Calculated properties

Sr2GdO4(010) surface (Pbam, No. 55), 15.1 Å slab; DFT-HSE06 (remark: doubtful: it includes the strain energy of another functional's geometry); surface energy per unit area 0.91 J/m2
CaScTiPt2(100) surface (I-4m2, No. 119), 13.1 Å slab; HISS (remark: doubtful: it includes the strain energy of another functional's geometry); surface energy per unit area 1.35 J/m2
Mg2PdSn2(001) surface (I4_1/amd, No. 141), 9.8 Å slab; DFT-PBEsol; surface energy per unit area 0.79 J/m2
Au9Sn(100) surface (C2/m, No. 12), 18.6 Å slab; HISS (remark: doubtful: it includes the strain energy of another functional's geometry); surface energy per unit area 1.05 J/m2
Rh2Ga2Ge(10-10) surface (P-3m1, No. 164), 10.7 Å slab; MACE-MPA-0 (machine-learned potential); surface energy per unit area 1.33 J/m2
Fe2CoNi4(110) surface (I4/mmm, No. 139), 5.2 Å slab; MACE-MPA-0 (machine-learned potential); surface energy per unit area 2.48 J/m2
L12 Ni3Fe(311) surface (Pm-3m, No. 221), 6.3 Å slab; DFT-r2SCAN; surface energy per unit area 2.70 J/m2
MgFe4Sn6 (I-42m), (001) surface, 9.5 Å film; DFT-HSE06 (remark: doubtful: it includes the strain energy of another functional's geometry); surface energy per unit area 0.55 J/m2
Mg8SiSn3(111) surface (Pm-3m, No. 221), 7.7 Å slab; r2SCAN+D3(BJ)-ATM+SOC; surface energy per unit area 0.64 J/m2
TiCoAl(001) surface (Cmcm, No. 63), 8.0 Å slab; DFT-PBEsol; surface energy per unit area 2.16 J/m2
VWAl(11-20) surface (P3m1, No. 156), 4.3 Å slab; MS0 (remark: doubtful: it includes the strain energy of another functional's geometry); surface energy per unit area 2.75 J/m2
HgZn2S3 (Imm2), (100) surface, 7.8 Å film; DFT-PBEsol; surface energy per unit area 0.39 J/m2